Simulation summary

Task: estimate the DFT (r2SCAN) result for the (22-45)[1-100] symmetric tilt grain boundary in hcp Zr (remark: may depend on the cell's size).
Answer: smallest distance between two Zr atoms 2.79 Å